PW6B95-D3(BJ)//ωB97X-D3(BJ) predicts that a ligand-exchange intermediate for MoOCl3(g) + BH3(g) → MoH(O)Cl2(g) + BH2Cl(g) (doublet, with both the old and the new bonds) (remark: not checked against measurements) has a H(298 K) − ΣH(free reactants, 298 K) of -104.0 kJ/mol.